Formula; Space group; Case; Method; Computed direct band gap [eV]
Y3TlZnP4; P-43m, #215; ε_biax = +0.8% in the (001) plane; HSE06@PBE; 2.232